Computed values

Formula  Space group  Functional  Hole effective mass mh* harmonically averaged over directions [m_0]
B₂Al₂P₃As  P3m1, trigonal  MN12-L  0.377